DFT results

With GAM, we obtain for a (112̄0) slab of cadmium metastannate (CdSnO₃) [R3c, no. 161] (film thickness 5.5 Å) an E_vac − E_VBM of 5.94 eV.